| formula | symmetry | system | functional | theoretical bandgap energy [eV] |
|---|---|---|---|---|
| Sc3InSTe5 | Cm | - | BEEF-vdW | 0.33 |
| Cu4Ti3 | I4/mmm | -1.2% biaxial strain in the (001) plane | OFR2 | 0.00 |